Calculated properties

* F⁺ elimination from WHF4⁺ in vacuum to yield WHF3: ωB97M-V//ωB97X-D3(BJ) (remark: not checked against measurements) dissociation energy at 0 K 13.26 eV
* reaction Rh(EtCp)(chd)* + H* → Rh(chd)* + EtCpH* on Rh(111), EtCpH: 1-ethylcyclopentadiene, chd: 1,3-cyclohexadiene: rev-vdW-DF2 (remark: this method missed its lab check; the path may rise further; only an estimate, as no saddle converged) activation barrier from the separately adsorbed reactants 0.71 eV
* CH2CCCCH* → CHCCCCH* + H* on Mo(110): rev-vdW-DF2 C-H distance in the transition state (breaking bond) 1.46 Å, magnitude of the transition state's imaginary frequency (rigid slab) 892 cm-1, net Bader charge on the adsorbate in the transition state -2.50 e, zero-point correction to the forward barrier -0.16 eV
* gaseous BiCl2⁻, triplet, anion of: bismuth dichloride: B2GP-PLYP-D3(BJ)//ωB97X-D3(BJ) electronic energy of the singlet relative to the triplet 0.24 eV
* gas-phase ion-pair formation e⁻ + Co(MeCp)(CO) → Co(MeCp)⁻ + CO⁺ + e⁻: ωB97M-V//ωB97X-D3(BJ) (remark: not checked against measurements) thermochemical threshold energy at 0 K 15.39 eV
* helium–rhenium neutral-atom pair in isolation, lowest electronic state found, head-on collision, vs. center-of-mass energy: scalar-relativistic r2SCAN (remark: not checked against measurements) distance of closest approach (at 300 eV) 0.4735 Å, distance of closest approach (at 1000 eV) 0.2991 Å, distance of closest approach (at 3000 eV) 0.1836 Å
* monoclinic Ga1 In1 O4 Zn1 in P2/m, H interstitial next to an O self-interstitial, no cation disorder, net spin moment per supercell 1 μB in charge state 0 and 0 μB in charge state -1: DFT-HSE06 (remark: one charge is never the lowest (negative U)) transition level above valence band (0/-1) 1.36 eV, transition level below conduction band (0/-1) 1.66 eV
* antipolar Hf0.5Zr0.5O2 (orthorhombic, Pbca, No. 61) with cation-site occupancies of 6.25% Gd and 3.12% Ge and a compensating O-site vacancy fraction of 1.56%, no applied stress, one SQS realization with cell contents Zr15Hf14Gd2GeO63: DFT-r2SCAN (remark: not checked against measurements) energy relative to the polar Pca21 phase -5.8 meV per formula unit
* the gas-phase reaction Hf(OH)(OMe)3 → Hf(OH)(OMe)2 + OMe: ωB97M-V//PBE0-D3(BJ) (remark: not checked against measurements) bond dissociation enthalpy at 298 K 482.7 kJ/mol, Gibbs energy of reaction at 298 K and 1 bar 434 kJ/mol, Gibbs energy of reaction at 500 K and 1 bar 397 kJ/mol, Gibbs energy of reaction at 700 K and 1 bar 360 kJ/mol
* gas-phase ion-pair dissociation e⁻ + FCN → CN⁺ + F⁻ + e⁻, parent molecule: cyanogen fluoride: CCSD(T)//ωB97X-D3(BJ) (remark: not checked against measurements) thermochemical threshold energy at 0 K 15.84 eV
* gas-phase oxidative addition Ir(acac)(cod) + HCl → IrH(acac)(cod)Cl, acac: acetylacetonate, cod: 1,5-cyclooctadiene: transition-state theory with Eckart tunneling on r2SCAN-D4//ωB97X-D3(BJ) (remark: the same calculation in ωB97M-V missed its lab check on rates; may be far slower at low pressure) log10 of the rate constant in cm³ molecule⁻¹ s⁻¹ (100 °C, high-pressure limit) -15.2, log10 of the rate constant in cm³ molecule⁻¹ s⁻¹ (200 °C, high-pressure limit) -14.8, log10 of the rate constant in cm³ molecule⁻¹ s⁻¹ (300 °C, high-pressure limit) -14.6, log10 of the rate constant in cm³ molecule⁻¹ s⁻¹ (400 °C, high-pressure limit) -14.4
* (21-34) twin–matrix interface in MoP (structure type WC): LAK + Landauer transport (remark: the same calculation in r2SCAN missed its lab check on pure metals' clean boundaries) specific resistance 1.95 fΩ m², mean electron reflection probability 57.6 %, Landauer conductance per area 0.2961 ×10¹⁵ S/m²